Q: What does transition-state theory on r²SCAN+rVV10 give for the reaction C6H6N* + H2O → aniline + OH* at a full inhibitor layer of aniline (bound by aniline + OH* → C6H6N* + H2O; 3.6 per nm²) on wurtzite-type CoO(0001) surface with a bridging OH coverage of 5.7 nm⁻² (model of the native oxide of Co) (surface cell area 1.40 nm², p = 10 Pa) (remark: this method missed its lab check on layers' densities and losses; includes a rearrangement of the surface)?
A: The E_a(from adsorbed state, 250 °C) in the Arrhenius rate law is 0.23 eV, the lg(A/s⁻¹) for the forward reaction of the adsorbed reactant, T = 250 °C is 13.1 and the base-10 logarithm of the unimolecular rate constant from the adsorbed state in s⁻¹ at 250 °C is 10.8.

Q: What does HSE06 on r²SCAN geometries give for an O atom (bonded to 4 In at 2.14 to 2.45 Å) in amorphous In-Ga-Zn oxide (In:Ga:Zn = 5:1:3) (defect-free, quenched sample 4) (remark: such values missed their lab check; a learned potential made the glass; the sign means little, as η is near 1)?
A: The ¹⁷O quadrupolar coupling constant C_Q is 2.62 MHz.

Q: What does r²SCAN-D4//ωB97X-D3(BJ) give for gaseous MoF5⁻ (triplet, anion of: molybdenum pentafluoride) (remark: the singlet is spin-contaminated, so the true gap is probably about twice this)?
A: The triplet-to-singlet electronic energy change is 0.44 eV.

Task: estimate the DFT-r2SCAN result for Pca2₁ Hf0.5Zr0.5O2 with 3.12% Ba on cation sites, compensated by vacancies on 1.56% of O sites ((111)-oriented film, ε = -3% (biaxial), one Zr16Hf15BaO63 special quasirandom structure, monodomain, x1 along the long cell axis, x3 along P referenced to fluorite) (remark: not checked against measurements).
Answer: 33 component of the piezoelectric stress tensor e -2.29 C/m2, 31 component of the piezoelectric stress tensor e -1.36 C/m2, 32 component of the piezoelectric stress tensor e -2.24 C/m2, 15 component of the piezoelectric stress tensor e -0.17 C/m2 and 24 component of the piezoelectric stress tensor e 0.74 C/m2

Task: estimate the DFT-r2SCAN result for a missing nitrogen atom near the interface of Al0.25Ga0.75N coherently grown on GaN(0001) (6.1 Å into the Al0.25Ga0.75N from interface 1, the Ga-face (0001) of GaN against Al0.25Ga0.75N, site bonded to 1 Al + 3 Ga) (remark: one site in one model; the same calculation in HSE06 missed its lab check).
Answer: defect effective U parameter centered on charge state +2 -0.02 eV, defect effective U parameter centered on charge state +1 2.57 eV and defect effective U parameter centered on charge state 0 0.26 eV

Q: What does harmonic transition-state theory on r²SCAN+rVV10//rev-vdW-DF2 give for the surface step cyclo[CH(SiCl3)CHCHCHCH]* → (Cp)* + SiCl3* on the Si-terminated C54-TiSi2(111) surface (remark: the same calculation in rev-vdW-DF2 missed its lab check on barriers; the surface itself rearranges; a lower path, on which other bonds change too, may exist)?
A: The log10 of the backward rate constant in site⁻¹ s⁻¹ at 300 °C and unit coverages is -3.1.

Task: estimate the DFT-r2SCAN result for an O atom (bonded to 2 Ga and 1 Zn; 2.62 Å from the defect) at an O vacancy (charge 0; the missing O was bonded to 2 In and 1 Ga; nearest metals Ga at 1.4 Å, In at 1.8 Å, In at 2.3 Å, Zn at 2.7 Å and Zn at 3.4 Å) in amorphous In-Ga-Zn oxide (In:Ga:Zn = 4:2:3) (remark: not checked against measurements; a learned potential made the glass; with the core hole its sign may differ).
Answer: initial-state contribution to the O 1s binding energy shift from the average over O atoms in the defect-free film -0.14 eV and initial-state chemical shift of the O 1s XPS binding energy from the same atom's defect-free value 0.01 eV

Q: What does RPBE give for MgZn2-type CdCu2 (remark: not checked against measurements)?
A: The λ is 0.301, the transport electron-phonon coupling constant λ_tr along a is 0.292, the transport electron-phonon coupling strength λ_tr for current along c is 0.301 and the Allen-Dynes logarithmic average phonon frequency is 10.9 meV.

Task: estimate the RPBE result for nitrogen at an interstitial site in Al3Os2 in I4/mmm (remark: not checked against measurements).
Answer: formation energy above that of the most favorable N site, at the Os-rich extreme where the formation energy of a native defect falls to zero 0.00 eV, formation energy above that of the most favorable N site, at the Al-rich extreme where the formation energy of a native defect falls to zero 0.23 eV and defect formation energy relative to the lowest-energy N site, with chemical potentials halfway between their extremes 0.00 eV

Task: estimate the optB88-vdW//rev-vdW-DF2 result for AlHF2 adsorbed on Mo(110) (remark: the same calculation in rev-vdW-DF2 missed its lab check; a bond is so stretched that an adsorbate may be little more than its pieces).
Answer: E_ads (negative if bound) -2.39 eV and E_f [reference phases: Al(s), HF(g), H2(g)] -4.88 eV

Task: estimate the r²SCAN+rVV10 result for the reaction Si-N + NH3 → Si-NH2 + H-N of one molecule with one Si-N bond in Si2N2O (amorphous) (a single typical 1.72 Å bond between the attacked Si (bound to 4 N) and the leaving N (bound to 3 Si, angles to the bond 118° and 128°)) (remark: this method missed its lab check on reaction energies; a learned potential made the glass; other bonds change too; the attacked bond doesn't fully break).
Answer: overall reaction energy from the free gas molecule and guest-free glass to the product (negative if downhill) 1.34 eV

Q: What does r²SCAN-D4//ωB97X-D3(BJ) give for the gas-phase dissociative ionization e⁻ + Hacac → CH3C(OH)CHCO⁺ + CH3 + 2 e⁻ (parent molecule: acetylacetone (enol))?
A: The thermochemical onset at 0 K is 9.85 eV.

Task: estimate the RPBE on r²SCAN geometries result for an Al atom dissolved interstitially in amorphous Ru37Ta37N26 (starting positions at the largest voids, after relaxation, mean over sites) (remark: the same calculation in r2SCAN missed its lab check; a learned potential made the glass; single hops understate the barrier to diffusion).
Answer: lowest barrier for a single hop 1.26 eV and dissolution energy at the saddle point of the lowest-barrier hop, relative to bulk Al 1.38 eV

Task: estimate the optB88-vdW//rev-vdW-DF2 result for the reaction Ru(chd)(CO)2* → Ru(chd)(CO)* + CO* on Ru(10-15) (chd: 1,3-cyclohexadiene) (remark: the same calculation in rev-vdW-DF2 missed its lab check).
Answer: activation energy from the adsorbed reactant 0.06 eV

Q: What does LAK on r²SCAN geometries give for a Ga atom (bonded to 4 O at 1.79 to 1.87 Å) (the lower in coupling of 2 such) in amorphous InGaZnO_x (In/Ga/Zn molar ratio 2/1/2) (defect-free, melt-quenched sample 4) (remark: such values missed their lab check; a learned potential made the glass)?
A: The gallium-71 quadrupolar coupling C_Q is -21.2 MHz.

Q: What does DFT-PBEsol give for Er-doped wurtzite GaN with Er on 8.33% of cation sites (stress-free, Ga44Er4N48 SQS supercell, one configuration, monodomain) (remark: the same calculation in r2SCAN+rVV10 missed its lab check)?
A: The piezoelectric charge coefficient (d33) is 4.8 pm/V, the piezoelectric charge coefficient (d31) is -2.2 pm/V, the piezoelectric charge coefficient (d15) is -3.5 pm/V and the d33,f of a substrate-clamped film along the c axis is 3.28 pm/V.